Simulation summary

When Ir2Nb2Mg (space group P4/mbm, tetragonal) is calculated with GGA-PBEsol, the density of states within about 0.4 eV of the Fermi level is 0.632 states/eV per atom.